Simulation summary

compound & symmetry & functional & 4p-projected electron count per Br site in the occupied bands & centroid of the occupied Br 4p PDOS (E_VBM = 0) [eV] \\
\hline
Rb3K3CrBr8 (rubidium potassium chromium bromide) & C2/m & r2SCAN+U+rVV10 & 5.7 & -2.50 \\